First-principles data

PW91 gives Sn(P) (next to 4 Ga) in monoclinic ordered In0.4Ga0.6P (No. 8) (1-in-15 replacement) a computed maximum gap around the Fermi energy of 0.389 eV and a computed HOMO-LUMO energy gap ΔEHL of 0.000 eV. When In0.4Ga0.6P (alloy, F-43m) is measured, the band gap is 1.85 eV (approximate, 30-35 nm film made by In ion implantation into GaP(111) and annealing).
PBE0@PBE gives monoclinic AlB2N3 (No. 8) a computed maximum gap around the Fermi energy of 5.098 eV and a computed HOMO-LUMO energy gap ΔEHL of 5.098 eV.
RPBE gives neutral V(Se) (site 2 of 5) in monoclinic Hf3SSe5 (No. 8) (27-atom supercell) a computed maximum gap around the Fermi energy of 0.868 eV and a computed HOMO-LUMO energy gap ΔEHL of 0.000 eV.
DFT-PBEsol gives monoclinic Ga2Al4PAs5 (No. 8) a computed maximum gap around the Fermi energy of 1.037 eV and a computed HOMO-LUMO energy gap ΔEHL of 1.037 eV.